hybrid DFT (HSE06) run on Cd3Zn2S3Te2 [I-4m2], (100) surface plane, 4.2 Å film finished: CBM depth below vacuum = 3.28 eV
DFT (r2SCAN) run on NiAl8 [I4/mmm], neutral aluminum vacancy (V_Al) (next to 10 Al and 2 Ni), 27-atom cell (remark: doubtful) finished: DOS within ~0.4 eV of E_F = 0.437 states/eV per atom
DFT (r2SCAN) run on In12SnBi3 [P4/mmm], neutral indium vacancy (V_In) (site 5 of 5), 32-atom cell, from the pure elements (remark: doubtful: it includes the strain energy of another functional's geometry) finished: formation energy E_f = -0.11 eV
HISS run on La4PtNi3 [Pmm2] (remark: doubtful: it relaxed to a cell whose proportions differ from the given one's by over 8%) finished: calculated electronic band gap = 0.00 eV
hybrid DFT (HSE06) run on G-phase MnAl12, cadmium replacing aluminum (Cd_Al), 1 in 24 finished: substitution energy E_sub = 0.81 eV
PET-OMAD-S (machine-learned potential) run on ScPtPd2 [P4/mmm], neutral platinum on the palladium site (Pt_Pd), 32-atom cell, from the pure elements finished: formation energy E_f = -0.26 eV
hybrid DFT (HSE06) run on BaAuSbTe3 [P2_1/m], (010) surface plane, 6.7 Å film finished: CBM depth below vacuum = 3.47 eV
hybrid DFT (HSE06) run on Ta3V2N5 [P-6m2], neutral nitrogen vacancy (Vac_N) (site 3 of 3), 40-atom cell finished: DOS within ~0.4 eV of E_F = 0.131 states/eV per atom